First-principles data

r2SCAN ΔSCF on r2SCAN+rVV10 geometries predicts that a C atom (in C5H5; bonded to H and 2 C, and to Pd of the surface; one of 5 alike) of reacted MgCp2 (split into C5H5Mg (on Pd) and C5H5 (on Pd)) on Pd(111) (clean surface) (coverage 0.95 per nm²) (remark: not checked against measurements; other products may be lower) has a core-level C 1s binding-energy shift (relative to C bonded to H, 2 C and Mg in gaseous MgCp2, after adding the adsorbate-free surface's work function) of -0.61 eV, an initial-state part of the C 1s shift (relative to C bonded to H, 2 C and Mg in gaseous MgCp2, after adding the adsorbate-free surface's work function) of 2.25 eV and a final-state (screening) part of the C 1s shift (relative to C bonded to H, 2 C and Mg in gaseous MgCp2, after adding the adsorbate-free surface's work function) of -2.86 eV.

hybrid DFT (HSE06) gives Mg on B's site next to O on N's site in h-BN [P63/mmc] (at the measured lattice, charge +1, spin 1/2, about Cs symmetry, nucleus: B with 3 N at 1.44 to 1.45 Å, 3.76 Å from the atom with the most spin, mean of 2 alike) a ¹¹B nuclear quadrupole coupling eQV_zz/h of 3.72 MHz, a η_EFG of 0.02, a net unpaired spin inside the atomic Voronoi polyhedron of 0.003 electrons, a s contribution to the site's PAW-sphere spin magnetisation of 0.001 electrons and an integrated p spin density inside the atomic PAW sphere of 0.002 electrons.

optB88-vdW//rev-vdW-DF2 gives atomic H adsorbed on Al-terminated RuAl(100) precovered with 2.5 acac per nm² (1.61 nm² cell, acac: acetylacetonate) (remark: the same calculation in rev-vdW-DF2 missed its lab check on clean surfaces; the clean surface's cell may differ in width) a shift in adsorption energy vs. the clean surface (positive if weaker) of -0.08 eV.

r2SCAN on r2SCAN+rVV10 geometries predicts that a C atom (in C2CoNO3; bonded to O and Co; one of 2 alike) of the adsorbed product of the step Co(CO)3(NO) → Co(CO)2(NO)* + CO on hydroxylated m-HfO2(-111) slab with 2.3 singly coordinated and 2.3 bridge-bonded OH groups per nm² of surface (coverage 0.76 per nm²) (remark: the product may have lower forms) has a ground-state Bader charge of C of 0.91 e.

rev-vdW-DF2 gives the band of the antisymmetric N-H stretch of NH2 bonded to two Rh (2 modes per cell) at the reacting site after the step N2H4 → NH2* + NH2* (N2H4 dissociates at its N-N bond) on Rh(111) (clean) (1.0 nm² cell) (remark: such values missed their lab check in r2SCAN+rVV10; the product may have lower forms) an intensity-weighted average harmonic wavenumber of 3392 cm^-1.

DFT (r2SCAN) predicts that an O atom (bonded to 4 In; 3.92 Å from the defect) at an O vacancy holding one H (charge -1; as H on metal; the missing O was bonded to 2 In and 1 Zn; nearest metals In at 1.4 Å, In at 2.0 Å, Zn at 3.1 Å, Zn at 3.2 Å and In at 3.7 Å) in amorphous In-Zn oxide (In:Zn = 2:1) (remark: not checked against measurements; a learned potential made the glass; metals trap two of the electrons, and in HSE06 such forms are almost never as stable as charge +1; includes a lasting rearrangement of the glass; without the cell's charged background, about 0.2 eV higher per unit of positive charge; with the core hole its sign may differ) has an initial-state contribution to the O 1s binding energy shift from the average over O atoms in the defect-free film of 0.14 eV and an initial-state contribution to the O 1s binding energy shift, referenced to the same atom with no defect present of 0.02 eV.

r2SCAN on r2SCAN+rVV10 geometries gives the reaction Si-CH3 + CH3OH → Si-OCH3 + CH4 of one molecule with one Si-CH3 bond in methylated silica glass (SiCOH) with equal numbers of methyl groups and Si atoms (simulation cell Si22C22O33H66) (at one 1.84 Å bond picked for a low transition state, with the attacked Si bonded to 3 O and 1 C, and the leaving C to 3 H and 1 Si at angles of 111°, 111° and 112° to the bond) (remark: the same calculation in r2SCAN+rVV10 missed its lab check on reaction energies; the glass is a bond-switching model) a final-state energy relative to the free reactant molecule and pristine glass (by-product in the gas phase, negative if exoergic) of -1.16 eV.

HSE06 on r2SCAN geometries gives an O atom (bonded to 1 In and 3 Zn; 2.71 Å from the defect) at interstitial H (charge +1; as a hydroxyl; nearest metals Zn at 2.5 Å, In at 2.6 Å, Zn at 2.6 Å, Zn at 2.6 Å and In at 3.0 Å) in amorphous indium zinc oxide with an atomic In:Zn ratio of 1:2 (remark: such values missed their lab check; a learned potential made the glass; includes a lasting rearrangement of the glass) a ¹⁷O quadrupolar coupling constant C_Q of 3.32 MHz.

rev-vdW-DF2 gives a vertical stack of monolayer PtSe2 (top) and polar monolayer CuGaP2Se6 (bottom) (√3×√3 on 1×1 cells, rotated by 30°, the polar layer strained to fit, the polar layer's dipole away from PtSe2, which lies on its side without the Cu) (remark: not checked against measurements) a VBM energy with the top-side vacuum level set to zero of -5.778 eV and a conduction band edge E_c relative to the vacuum level on the upper side of -5.295 eV.

B3LYP-D4/C-PCM predicts that the first transition state in the aqueous cleavage of the Si-O bond of Si(OSiH3)3-OSiH3 (a cluster model of SiO2) by HF with H3PO4 (3 further explicit waters, etchant at 1 mol/L, its parts already together, associative path; at this point: Si-F forms and H transfer) has a distance between the central Si and the leaving O of 1.709 angstrom, a modulus of the imaginary frequency ω_i of 152 cm^-1, a forming Si–F bond distance of 2.086 angstrom and an angle between the forming bond and the leaving-group bond of 179 degrees.

LAK on r2SCAN geometries gives an O atom (of a hydroxyl; neighbours Ga at 1.94 Å (which has 4 O), In at 2.13 Å (6 O); H at 0.984 Å; 0.98 Å from the defect) at interstitial H (charge -1; as a hydroxyl; nearest metals Ga at 2.5 Å, In at 2.6 Å, Ga at 2.8 Å, In at 2.9 Å and Ga at 2.9 Å) in amorphous indium gallium oxide with an atomic In:Ga ratio of 1:2 (remark: such values missed their lab check; a learned potential made the glass; metals trap two of the electrons, and in HSE06 such forms are almost never as stable as charge +1; includes a lasting rearrangement of the glass) a ¹⁷O quadrupolar coupling constant C_Q of 6.81 MHz and a quadrupolar asymmetry of 0.65.

PBEsol on r2SCAN geometries predicts that a Pd atom occupying a vanadium lattice site in VN [P-6m2, #187] (rich limits set by the pure elements or spontaneous vacancies, ignoring other compounds) (remark: not checked against measurements) has a solution energy of Pd under V-rich conditions, relative to bulk Pd of 5.40 eV and a solution energy of Pd under N-rich conditions, relative to bulk Pd of 2.64 eV.

optB88-vdW//rev-vdW-DF2 predicts that the reaction Cu(hfac)(vtms)* → Cu(CF3C(O)CC(CF3)O)(vtms)* + H* on Al-terminated θ-CuAl2(001) precovered with 1.6 hfac per nm² (1.83 nm² cell, hfac: hexafluoroacetylacetonate, vtms: vinyltrimethylsilane, SiC5H12) (remark: the same calculation in rev-vdW-DF2 missed its lab check on clean surfaces' barriers; the surface itself rearranges; the layer rearranges into a higher form than its reference, and a lower one may exist; it binds differently on the clean surface) has a TS energy shift, covered minus clean surface, gas-referenced of 1.37 eV.

PBEsol on r2SCAN geometries predicts that the recoil ejection of Br from the surface of initially clean Cu(110) surface with Br at a coverage of 11.2 × 10¹⁴ cm⁻² (kick along the outward normal to the Br atom, which has 2 Br-Cu bonds to the surface and is outermost, 0.72 nm² cell at 0 K) (remark: the same calculation in r2SCAN missed its lab check on differences between elements' cohesive energies) has an unrelaxed removal energy of neutral Br (all atoms fixed) of 3.90 eV.

HISS predicts that a Si dangling bond (backed by two Ge and one O) near the interface of HfO2/SiO2 on Si0.75Ge0.25(001) strained to Si (0.4 Å into the Si0.75Ge0.25 from interface 4, the lower (001) face of Si0.75Ge0.25 against SiO2, total charge 0, reaction: Si-H + H2S → Si-SH + H2) (remark: one path at one site in one model; the products have a lower arrangement; not checked against measurements) has a relative energy of the final state (zero = neutral passivated site alone + H2S gas) of 0.22 eV.

DFT (r2SCAN) predicts that Cr solute at the CSL-matched Cu(111)‖Ru(0001) interface (one solute atom per 0.72 nm², matched at 13:12 surface cells, rotated by 16.1°, Ru strained by -2.7% and -2.7%) (remark: this method missed its lab check; an idealized interface, with no sites tried inside the Ru; the conductor would break within itself first) has an effect of solute on work of separation, per solute atom, Rice-Wang (positive = cohesion-enhancing, negative = embrittling), Cu-side fracture surface carrying the solute of 0.20 eV and a change in work of separation per area for cleavage that leaves the solute on copper of 0.04 J m⁻².

r2SCAN+rVV10 gives a top Zr atom (originally bonded to 6 F) carrying 4 CH3 (the surface has 4 F fewer) on amorphous ZrF4 (1.39 nm² cell) (remark: one site of one small amorphous model) a Bader partial charge on the zirconium atom of 2.32 e, a sum of the Bader charges of the ligands of -1.92 e, a Zr atom outward displacement of 1.15 angstrom, a minimum Zr-surface bond length of 2.23 angstrom and a number of bonds still linking the Zr atom to the surface of 2.

ωB97M-V with measured sublimation enthalpies and rev-vdW-DF2's formation energy of the solid gives Co2Si deposition via Co2(CO)8(g) + SiH2Cl2(g) → Co2Si(s) + 8 CO(g) + 2 HCl(g) (remark: this method missed its lab check) a 298 K reaction enthalpy of 0.76 eV.

hybrid DFT (HSE06) gives Ga on Al's site next to Hf on Al's site in theta-Al2O3 [C2/m] (charge 0, spin 1/2, on the Al site with 4 O at a mean 1.77 Å and the Al site with 6 O at a mean 1.93 Å, about C1 symmetry, nucleus: Al with 6 O at 1.79 to 2.01 Å, 3.06 Å from the atom with the most spin) (remark: this charge is never the stable one) a ²⁷Al C_Q of -6.93 MHz, a η_EFG of 0.34, a net unpaired spin inside the atomic Voronoi polyhedron of 0.011 electrons, a s contribution to the site's PAW-sphere spin magnetisation of 0.007 electrons, an integrated p spin density inside the atomic PAW sphere of 0.004 electrons and a d-orbital spin population in the atom's PAW sphere of 0.002 electrons.

DFT (PBEsol) predicts that the band of the Si-O stretch of OH bonded to Si (mixed with the bend of OH bonded to Si; motion of the slab's own bonds; the lower in wavenumber of 2 such; 2 modes per cell) at the reacting site before the step B-O-H* + Hf(NMe2)4 → B-O-Hf(NMe2)3* + HNMe2 (earlier: BCl3 binds at O-H and loses Cl as HCl, then H2O replaces the grafted group's Cl with OH, releasing HCl (twice)) on Q³ α-cristobalite SiO2(101) surface (4.9 SiOH nm⁻²) (1.6 nm² cell) (remark: not checked against measurements; rough, from few k-points) has an integrated IR absorption intensity per cell, summed over both in-plane polarisations of 71 km/mol.

optB88-vdW//rev-vdW-DF2 predicts that the reaction MoCp(CO)2(NO)* → MoCp(CO)(NO)* + CO* on Mo(110) precovered with 4.6 NH per nm² (1.75 nm² cell) (remark: the same calculation in rev-vdW-DF2 missed its lab check on clean surfaces' barriers) has an E_TS relative to the gas-phase reactant of -4.75 eV and a TS energy shift, covered minus clean surface, gas-referenced of 0.67 eV.

HSE06 on r2SCAN geometries gives Ta substituting for Si at an undissociated screw dislocation in SiC [F-43m, #216] (Burgers vector 1/2⟨110⟩, line along ⟨110⟩, core structure: glide set, reconstructed with a double period, one defect per 12.3 Å of line) (remark: not checked against measurements) a lowest-formation-energy charge state in the dislocation core, E_F at midgap of 1 e, a most stable charge state in the bulk with the Fermi level at mid-gap of 1 e and a charge transition level ε(+1/0) at the dislocation core, relative to the bulk VBM of 1.98 eV.

PBEsol on rescaled r2SCAN geometries gives an interstitial O atom in Ta4N5 [I4/m, #87] (under 1 bar each of H2O and H2, if no compound forms) (remark: not checked against measurements) a log10 of the oxygen solubility (atoms per host atom) at 100 °C of -50.5, a log10 of the oxygen solubility (atoms per host atom) at 400 °C of -29.1 and a log10 of the oxygen solubility (atoms per host atom) at 800 °C of -19.1.

rev-vdW-DF2 gives the band of the symmetric Si-C stretch of CH3 bonded to Si (one mode per cell) at the reacting site before the step Cl* + SiMe3* → SiMe3Cl (earlier: SiMe3Cl dissociates at its bond to Cl) on bare Ir(111) (1.0 nm² cell) (remark: such values missed their lab check in r2SCAN+rVV10) a harmonic frequency of 599 cm^-1.